formula	space group	case	theory	result
(10-10) hexagonal RhSn surface	P-62m, No. 189	-	r²SCAN	surface energy 1.44 J/m²
orthorhombic AlAsSi	Pmn2_1, No. 31	-	r²SCAN	electronic permittivity by r2SCAN 9.47
tetragonal HgP4Sn2Zn	I-4, No. 82	temperature: 300	Boltzmann equation in the hybrid HSE06	mean lattice thermal conductivity at 300 K by the Boltzmann equation in HSE06 9.04 W/(m K); lattice thermal conductivity in its worst direction at 300 K by the Boltzmann equation in HSE06 8.61 W/(m K); ratio of the best direction's lattice thermal conductivity to the worst's at 300 K by the Boltzmann equation in HSE06 1.08; mean width of the phonons, as a share of their frequency, in HSE06 at 300 K 0.6 %; share of the lattice thermal conductivity that is tunnelling between modes at 300 K by the Boltzmann equation in HSE06 0.55 %
triclinic Br3F13Sr2	P-1, No. 2	-	PBE0	volume 19.8 Å³ per atom